{"compound": "Ga3SbAs2", "space_group": "C2, No. 5", "method": "r²SCAN+rVV10", "ΔH_f [eV atom⁻¹]": -0.34}
{"compound": "Nb2VO7", "space_group": "C2/c", "method": "r²SCAN+U+rVV10", "ΔH_f [eV atom⁻¹]": -2.78}
{"compound": "SnP2S7", "space_group": "C2, No. 5", "method": "r²SCAN+rVV10", "average volume per atom [Å³ per atom]": 26.3}
{"compound": "RuY3GdI5", "space_group": "P1, No. 1", "method": "DFT-r2SCAN", "ΔH_f [eV atom⁻¹]": -1.26}
{"compound": "MnNi2Se3", "space_group": "Pmmn, No. 59", "method": "r²SCAN+rVV10", "total magnetic moment per atom [Bohr magnetons per atom]": 0.00}
{"compound": "Ti2Si2O7", "space_group": "C2/m, No. 12", "method": "DFT-HSE06", "calculated direct gap E_g^dir [eV]": 3.18, "ρ [g/cm3]": 3.62, "energy relative to competing phases [meV atom⁻¹]": 22}
{"compound": "chalcopyrite AlAgTe2", "method": "r²SCAN+rVV10", "ρ [g/cm3]": 5.36, "energy relative to competing phases [meV atom⁻¹]": -32, "cohesive energy of the solid [eV atom⁻¹]": 3.38}
{"compound": "Au5SbS4", "space_group": "P21/c", "method": "r²SCAN+rVV10", "ΔH_f [eV atom⁻¹]": -0.07}